α-Al₂O₃ [R3̄c], V_O–Ge_Al pair, total magnetic moment 1 μB for q = +2 and 0 μB for q = +1 / HISS (remark: one charge is never the lowest (negative U); such values missed their lab check) / emission width at 0 K (electron capture at charge +2): 0.66 eV
beta-Si₃N₄, Si_N–Al_Si pair, N site in a shell of 3 Si, mean radius 1.74 Å, charge states -1 and -2 with net moments of 1 μB and 0 μB respectively / DD-r2SCAN (remark: one charge is never the lowest (negative U); the pair isn't bound at some charges; such values missed their lab check) / emission width at 0 K (electron capture at charge -1): 0.54 eV / emission width at 0 K (hole capture at charge -2): 0.55 eV
monoclinic HfO₂ [P2₁/c], Nᵢ–Ti_Hf pair, spin-polarized, total moment 0 μB at charge state +1 and 1 μB at charge state 0, not the lowest-energy structure but a metastable one at charge state +1 / HSE06 (remark: one charge is never the lowest (negative U); such values missed their lab check) / emission width at 0 K (electron capture at charge +1): 0.58 eV
wurtzite GaN [P6₃mc], Mn_Ga–Ca_Ga pair, total magnetic moment 2 μB for q = +1 and 3 μB for q = 0 / HSE06 (remark: such values missed their lab check) / emission width at 0 K (electron capture at charge +1): 0.51 eV
diamond cubic Si [Fd-3m], Au on Si's site next to N on Si's site, net spin 2 μB at charge 0 and 1 μB at charge -1 / DD-r2SCAN (remark: the spin is unsure; such values missed their lab check) / emission width at 0 K (electron capture at charge 0): 0.10 eV / emission width at 0 K (hole capture at charge -1): 0.12 eV
4H-SiC [P63mc], Mg on Si's site next to interstitial C, on the quasi-cubic site of Si, net spin 1 μB at charge +1 and 0 μB at charge 0, in a metastable form at charge 0 / HSE06 (remark: it has rearranged away from the named sites; such values missed their lab check) / emission width at 0 K (electron capture at charge +1): 0.41 eV
rocksalt MgO, point defect Re_Mg, total magnetic moment 3 μB for q = +2 and 2 μB for q = +1 / r²SCAN (remark: such values missed their lab check) / emission width at 0 K (electron capture at charge +2): 0.70 eV / emission width at 0 K (hole capture at charge +1): 0.72 eV
wurtzite ZnO [P63mc], Ga on Zn's site next to a vacancy of Zn, net spin 2 μB at charge +1 and 1 μB at charge 0 / DD-r2SCAN (remark: such values missed their lab check) / emission width at 0 K (electron capture at charge +1): 0.45 eV
HfZrO4 [Pc], Si on Hf's site, net spin 0 μB at charge 0 and 1 μB at charge -1, in a metastable form at charge 0 / HSE06 (remark: the host also self-traps holes; such values missed their lab check) / emission width at 0 K (hole capture at charge -1): 0.47 eV
hexagonal La2O3 [P-3m1], Ge on La's site, net spin 0 μB at charge -1 and 1 μB at charge -2 / HSE06 (remark: one charge is never the lowest (negative U); one vibration describes it poorly; the host also self-traps holes; such values missed their lab check) / emission width at 0 K (hole capture at charge -2): 0.41 eV
α-quartz SiO₂ [P3₂21], Hᵢ–C_Si pair, spin-polarized, total moment 1 μB at charge state 0 and 0 μB at charge state -1, not the lowest-energy structure but a metastable one at charge state -1 / HISS (remark: it has rearranged away from the named sites; one charge is never the lowest (negative U); such values missed their lab check) / emission width at 0 K (hole capture at charge -1): 0.79 eV
monoclinic ZrO₂, point defect Se_O, O site in a shell of 4 Zr, mean radius 2.21 Å, charge states +5 and +4 with net moments of 1 μB and 0 μB respectively / HSE06 (remark: it has rearranged away from the named sites; one charge is never the lowest (negative U); an unsure charge correction; such values missed their lab check) / emission width at 0 K (electron capture at charge +5): 0.51 eV
anatase (TiO₂), vanadium atom occupying a titanium lattice site, total magnetic moment 1 μB for q = 0 and 2 μB for q = -1 / DD-r2SCAN (remark: the host also self-traps holes; such values missed their lab check) / emission width at 0 K (hole capture at charge -1): 0.55 eV
zincblende GaAs [F4̄3m], point defect Au_Ga, total magnetic moment 1 μB for q = -1 and 0 μB for q = -2 / DD-r2SCAN (remark: such values missed their lab check) / emission width at 0 K (electron capture at charge -1): 0.10 eV / emission width at 0 K (hole capture at charge -2): 0.10 eV
wurtzite AlN, V_N–Be_Al pair, total magnetic moment 1 μB for q = +1 and 0 μB for q = 0 / r²SCAN (remark: such values missed their lab check) / emission width at 0 K (electron capture at charge +1): 0.57 eV
alpha-quartz GeO2 [P3121], Mg on Ge's site, net spin 1 μB at charge +1 and 0 μB at charge 0 / HSE06 (remark: it has rearranged away from the named sites; the same atoms are lower as another defect; such values missed their lab check) / emission width at 0 K (electron capture at charge +1): 0.59 eV
C [Fd-3m], S on C's site next to interstitial H, net spin 1 μB at charge 0 and 0 μB at charge -1 / DD-r2SCAN (remark: such values missed their lab check) / emission width at 0 K (hole capture at charge -1): 0.35 eV
β-Ga₂O₃ [C2/m], V_O–Zr_Ga pair, Ga site with 6 O neighbours at a mean 2.00 Å and O site with 3 Ga neighbours at a mean 1.87 Å, magnetic moment 0 μ_B at q = +1 and 1 μ_B at q = 0 / r²SCAN (remark: the pair isn't bound at some charges; one charge would lose its carrier to a band; the host also self-traps holes; such values missed their lab check) / emission width at 0 K (hole capture at charge 0): 0.47 eV